Simulation summary

- alpha-quartz SiO2 (space group P3221), N substituting for O, 16.7% N: PBEsol net spin magnetization integrated over the cell 1 Bohr magnetons
- ferroelectric LiNbO3, neutral niobium vacancy (V_Nb), supercell of 40 atoms: rSCAN net spin magnetization integrated over the cell 5 Bohr magnetons, maximum site-projected spin moment 0.882 Bohr magnetons
- Si2CO6 (space group C2), B substituting for C, 16.7% B: PBEsol+D3(BJ) net spin magnetization integrated over the cell 0.996 Bohr magnetons, maximum site-projected spin moment 0.207 Bohr magnetons
- KHgSb (space group P63/mmc), neutral mercury-on-antimony antisite (Hg_Sb), supercell of 24 atoms: PBE0 (remark: doubtful) net spin magnetization integrated over the cell 0.500 Bohr magnetons, maximum site-projected spin moment 0.046 Bohr magnetons
- NaSnN (space group P63mc), In substituting for Sn, 1 in 8: PBEsol net spin magnetization integrated over the cell 0.999 Bohr magnetons, maximum site-projected spin moment 0.171 Bohr magnetons
- HfTiSi2O8 (space group I-4m2), neutral silicon vacancy (V_Si) (site 1 of 2), supercell of 36 atoms: PBE (remark: doubtful) net spin magnetization integrated over the cell 4 Bohr magnetons, maximum site-projected spin moment 1.027 Bohr magnetons
- monoclinic HfO2, copper at the hafnium position (Cu_Hf), 12.5% Cu-doped: PBEsol net spin magnetization integrated over the cell 1 Bohr magnetons, maximum site-projected spin moment 0.384 Bohr magnetons
- ZnAl2S4 (space group I-4), germanium at the aluminum position (Ge_Al) (site 1 of 2), 10% Ge-doped: PBEsol net spin magnetization integrated over the cell 0.999 Bohr magnetons, maximum site-projected spin moment 0.186 Bohr magnetons
- InGa2As3 (space group I-4m2), Ti substituting for In, 1 in 5: PBEsol net spin magnetization integrated over the cell 0.926 Bohr magnetons, maximum site-projected spin moment 0.691 Bohr magnetons
- GeSi7 (space group R3m), Mg substituting for Si (site 1 of 7), 1 in 28: PBEsol0 (remark: doubtful) net spin magnetization integrated over the cell 0.500 Bohr magnetons, maximum site-projected spin moment 0.073 Bohr magnetons
- GaAlN2 (space group P3m1), neutral nitrogen vacancy (V_N) (next to 1 Al and 3 Ga), supercell of 32 atoms: PBEsol+D3(BJ) (remark: doubtful) net spin magnetization integrated over the cell 0.123 Bohr magnetons, maximum site-projected spin moment 0.013 Bohr magnetons
- Ga3ScAl2N6 (space group P31m), Pb substituting for Ga, 16.7% Pb: LDA net spin magnetization integrated over the cell 0.916 Bohr magnetons, maximum site-projected spin moment 0.143 Bohr magnetons
- K2HCl (space group R-3m), neutral H vacancy, 28-atom cell: LAK net spin magnetization integrated over the cell 1 Bohr magnetons, maximum site-projected spin moment 0.014 Bohr magnetons
- In2AlN3 (space group Cmc21), neutral indium vacancy (V_In) (site 2 of 2), supercell of 24 atoms: LDA net spin magnetization integrated over the cell 2.998 Bohr magnetons, maximum site-projected spin moment 0.735 Bohr magnetons
- Ge5SiN8 (space group I-4), neutral N vacancy (next to 2 Ge and 1 Si), 28-atom cell: PBEsol (remark: doubtful: the moment doesn't fit the electron count, so bands are partly filled on this k-mesh) net spin magnetization integrated over the cell 0.579 Bohr magnetons, maximum site-projected spin moment 0.123 Bohr magnetons
- MnO (space group R-3m), chlorine at the oxygen position (Cl_O), 1 of 14 replaced: PBEsol+U (remark: doubtful) net spin magnetization integrated over the cell 0.002 Bohr magnetons, maximum site-projected spin moment 4.614 Bohr magnetons
- ZrSnS3Se (space group P3m1), neutral selenium vacancy (V_Se), supercell of 24 atoms: LDA (remark: doubtful: the moment doesn't fit the electron count, so bands are partly filled on this k-mesh) net spin magnetization integrated over the cell 1.333 Bohr magnetons, maximum site-projected spin moment 0.341 Bohr magnetons
- Mg2TiSiO6 (space group R3), indium at the titanium position (In_Ti), 1 of 4 replaced: PBEsol net spin magnetization integrated over the cell 0.999 Bohr magnetons, maximum site-projected spin moment 0.109 Bohr magnetons
- LiHFePO5 (space group P-1), neutral O vacancy (site 5 of 5), 36-atom cell: r2SCAN (remark: not the ground state) net spin magnetization integrated over the cell 20 Bohr magnetons, maximum site-projected spin moment 4.165 Bohr magnetons
- LiPSe2 (space group Cc), I substituting for Se (2-fold site), under +2.4% of biaxial strain in the (100) plane (on the ordered crystal's own axes), 1 in 16: LDA (remark: doubtful) net spin magnetization integrated over the cell 0.001 Bohr magnetons, maximum site-projected spin moment 0.000 Bohr magnetons
- Al2TeSe (space group P63mc), arsenic at the selenium position (As_Se), 1 of 8 replaced: HSEsol (remark: doubtful) net spin magnetization integrated over the cell 0.500 Bohr magnetons, maximum site-projected spin moment 0.116 Bohr magnetons
- Sr2TiSnO6 (space group C2/m), neutral Sr vacancy, 30-atom cell: PBE (remark: doubtful: the moment doesn't fit the electron count, so bands are partly filled on this k-mesh) net spin magnetization integrated over the cell 1.497 Bohr magnetons, maximum site-projected spin moment 0.154 Bohr magnetons
- perovskite KMgF3 (space group Pm-3m), neutral F vacancy, 40-atom cell: PBE+D3 (remark: doubtful) net spin magnetization integrated over the cell 0.000 Bohr magnetons, maximum site-projected spin moment 0.000 Bohr magnetons
- ZrGeO4 (space group F222), arsenic at the oxygen position (As_O) (3-fold site), ε_biaxial = +1.5%, strain plane (110) in the ordered-cell basis, doping level 1/20: PBE net spin magnetization integrated over the cell 1 Bohr magnetons, maximum site-projected spin moment 0.857 Bohr magnetons